Computed values

We ran r2SCAN meta-GGA on a threefold-coordinated Si atom with one dangling bond and three Si neighbours, near the interface between Si₂N₂O and Si(001) (1.0 Å into the Si from interface 2, total charge -1, reaction: Si-H + H in a bond of the channel → bare Si + H2) (remark: one path at one site in one model; the bonds that change differ from those named; the same calculation in HSE06 missed its lab check) and found that its energy of the initial state relative to the neutral dangling bond alone, H2 in the gas and an electron at the conduction edge of Si is -0.44 eV and its energy of the transition state relative to the neutral dangling bond alone, H2 in the gas and an electron at the conduction edge of Si is 1.51 eV.